{"formula": "gallium arsenide", "case": "(Be_{Ga}–V_{As}) defect complex, net spin 0 μB at charge 0 and 1 μB at charge -1, in a metastable form at charge 0", "xc": "DFT (r2SCAN)", "remark": "one charge is never the lowest (negative U)", "configuration-coordinate difference ΔQ between the q = 0 and q = -1 equilibrium geometries [amu^½ Å]": 5.46, "peak atomic displacement for the 0/-1 charge-state pair [Å]": 0.60}
{"formula": "ordered Hf0.5Zr0.5O2", "sg": "Pc", "case": "(Y_{Zr}–V_{O}) defect complex, on the O site with 1 Hf + 2 Zr neighbours at a mean 2.11 Å, net spin 1 μB at charge +2 and 0 μB at charge +1", "xc": "DD-r2SCAN", "configuration-coordinate difference ΔQ between the q = +2 and q = +1 equilibrium geometries [amu^½ Å]": 3.20, "peak atomic displacement for the +2/+1 charge-state pair [Å]": 0.15}
{"formula": "4H-SiC", "sg": "P63mc", "case": "Sc on Si's site next to a vacancy of C, on the hexagonal site of C and the quasi-cubic site of Si, net spin 1 μB at charge 0 and 0 μB at charge -1", "xc": "HISS", "remark": "the spin is unsure", "configuration-coordinate difference ΔQ between the q = 0 and q = -1 equilibrium geometries [amu^½ Å]": 1.18, "peak atomic displacement for the 0/-1 charge-state pair [Å]": 0.10}
{"formula": "beta-silicon nitride", "case": "(B_{Si}–Si_{N}) defect complex, on the N site with 3 Si neighbours at a mean 1.73 Å, net spin 1 μB at charge -1 and 0 μB at charge -2, in a metastable form at charge -2", "xc": "DD-r2SCAN", "remark": "one charge is never the lowest (negative U); the same atoms are lower as another defect", "configuration-coordinate difference ΔQ between the q = -1 and q = -2 equilibrium geometries [amu^½ Å]": 0.97, "peak atomic displacement for the -1/-2 charge-state pair [Å]": 0.13}
{"formula": "O vacancy near the interface of amorphous HfO2 on monolayer MoS2", "case": "4.2 Å into the amorphous HfO2 from interface 1, at a site bonded to 3 Hf", "xc": "HSE06+D3(BJ)", "remark": "one site in one model; one charge is only metastable; a lower structure may be missing; this method missed its lab check; includes rebonding", "configuration-coordinate difference ΔQ between the +2 and +1 charge states [amu^½ Å]": 10.4}
{"formula": "rutile TiO2", "sg": "P42/mnm", "case": "Fe on Ti's site, net spin 4 μB at charge 0 and 5 μB at charge -1", "xc": "HISS", "remark": "depends on the cell's size", "configuration-coordinate difference ΔQ between the q = 0 and q = -1 equilibrium geometries [amu^½ Å]": 2.41, "peak atomic displacement for the 0/-1 charge-state pair [Å]": 0.14}
{"formula": "monoclinic hafnium oxide", "case": "(F_{O}–In_{Hf}) defect complex, on the O site with 3 Hf neighbours at a mean 2.08 Å, net spin 1 μB at charge +1 and 0 μB at charge 0", "xc": "hybrid DFT (HSE06)", "configuration-coordinate difference ΔQ between the q = +1 and q = 0 equilibrium geometries [amu^½ Å]": 3.16, "peak atomic displacement for the +1/0 charge-state pair [Å]": 0.16}
{"formula": "wurtzite AlN", "sg": "P63mc", "case": "Ir on Al's site, net spin 2 μB at charge -2 and 1 μB at charge -3, in a metastable form at charge -3", "xc": "DFT (r2SCAN)", "configuration-coordinate difference ΔQ between the q = -2 and q = -3 equilibrium geometries [amu^½ Å]": 3.63, "peak atomic displacement for the -2/-3 charge-state pair [Å]": 0.23}
{"formula": "O interstitial close to the Si(001)/HfSiO4 interface", "case": "0.8 Å into the Si from interface 2, the lower (001) face of Si against HfSiO4, bonded to 2 Si at charge 0, bonded to 1 Hf + 1 Si at charge -2", "xc": "hybrid DFT (HSE06)", "remark": "one site in one model; one charge is only metastable; its depth differs with its charge; this method missed its lab check; includes rebonding", "configuration-coordinate difference ΔQ between the 0 and -1 charge states [amu^½ Å]": 13.1}
{"formula": "theta-Al2O3", "sg": "C2/m", "case": "Hf on Al's site, on the Al site with 6 O neighbours at a mean 1.93 Å, net spin 1 μB at charge 0 and 0 μB at charge -1", "xc": "hybrid DFT (HSE06)", "configuration-coordinate difference ΔQ between the q = 0 and q = -1 equilibrium geometries [amu^½ Å]": 2.65, "peak atomic displacement for the 0/-1 charge-state pair [Å]": 0.29}
{"formula": "silicon", "case": "(Bi_{Si}–Se_{Si}) defect complex, net spin 0 μB at charge +1 and 1 μB at charge 0", "xc": "DFT (r2SCAN)", "remark": "it has rearranged away from the named sites", "configuration-coordinate difference ΔQ between the q = +1 and q = 0 equilibrium geometries [amu^½ Å]": 0.86, "peak atomic displacement for the +1/0 charge-state pair [Å]": 0.08}
{"formula": "zinc-blende GaP", "sg": "F-43m", "case": "Ge on P's site, net spin 1 μB at charge 0 and 0 μB at charge -1", "xc": "hybrid DFT (HSE06)", "configuration-coordinate difference ΔQ between the q = 0 and q = -1 equilibrium geometries [amu^½ Å]": 1.65, "peak atomic displacement for the 0/-1 charge-state pair [Å]": 0.09}